DFT results

Task: estimate the rVV10 result for Ga1 K1 Zn2 (F-43m, #216).
Answer: heat of formation 0.15 eV atom⁻¹

Task: estimate the SevenNet-0 (machine-learned potential) result for Ca2 P1 S6 Sb1 (Fm-3m, #225).
Answer: heat of formation -0.60 eV atom⁻¹